Computed values

Compound & Functional & Remark & 0 K bond dissociation energy [eV] \\
\hline
the gas-phase dissociation CoHF2 → CoF2 + H & ωB97M-V//ωB97X-D3(BJ) & not checked against measurements & 1.19 \\